Simulation summary

Within r2SCAN meta-GGA, an In atom (neighbours O at 2.12, 2.17, 2.19, 2.31 and 2.63 Å; H at 1.78 Å; nearest metal Zn at 3.08 Å; 1.78 Å from the defect) at an O vacancy holding one H (charge +1; as H on metal; the missing O was bonded to 1 In, 1 Ga and 1 Zn; nearest metals In at 1.9 Å, Ga at 2.3 Å, Zn at 2.4 Å, In at 2.8 Å and In at 3.4 Å) in amorphous InGaZnO4 (remark: such values missed their lab check, which had only other elements; a learned potential made the glass) is found to have a quadrupole coupling C_Q of ¹¹⁵In of -298 MHz and a field-gradient asymmetry η of 0.79.
Within transition-state theory on optB88-vdW//r2SCAN+rVV10, the reaction [CHO2]* + MoCl5 → Cl* + [CHO2]MoCl4 at a full inhibitor layer of HCOOH (bound by HCOOH + NH2* → CHO2* + NH3; 4.3 per nm²) on amorphous Si3N4 with 4.3 NH2 and 4.3 NH per nm² (1.16 nm² cell, gas at 10 Pa) (remark: not checked against measurements; its edge-sharing tetrahedra may be unusually reactive; one patch of a glass that a learned potential made; the slab has a lower form; with estimated vibrations) is found to have a log10 of the net rate per site in s⁻¹, ignoring competing reactions (250 °C) of -10.7, a log10 of the net rate per site in s⁻¹, ignoring competing reactions (400 °C) of -8.5 and a log10 of the net rate per site in s⁻¹, ignoring competing reactions (550 °C) of -7.0.